DFT results

r2SCAN gives trigonal TlInTeO<sub>6</sub> (P321) an enthalpy of formation of -1.27 eV atom⁻¹.

r²SCAN+rVV10 predicts that a film of C(0001) [P6<sub>3</sub>/mmc] on GeO<sub>2</sub>(100) [P4<sub>2</sub>/mnm] (remark: this method failed a lab check: work of separation) has a work of separation of 0.315 J m⁻².